DFT results

PET-OMAD-S (machine-learned potential) predicts that ordered Ga1.5Al0.5AsBi (space group No. 35) has a lowest zone-center optical phonon frequency (negative if imaginary) of 40.19 cm⁻¹, a lattice thermal conductivity at room temperature, averaged over x, y and z of 7.922 W/(m K) and a directionally averaged lattice thermal conductivity at room temperature without isotope scattering of 7.962 W/(m K).
PBEsol+DMFT predicts that Ta2NbC3 (space group No. 38) has a largest local d moment surviving at long times in the paramagnet of 0.130 μ_B, a largest instantaneous d-shell moment m_inst of 1.656 μ_B and a quasiparticle mass renormalisation of 1.031.
r²SCAN gives LaY2NC2 (space group No. 164) (-1% equibiaxial strain in (0001)) a DOS within ~0.2 eV of E_F of 1.050 states/eV per atom, an energy difference ΔE with respect to the unstrained lattice of 2.562 meV/atom and an average in-plane stress (tensile positive) of -2.472 GPa.
GGA-PBEsol predicts that HfZrGe2 (space group P4/mmm) has a bulk modulus B of 123 GPa.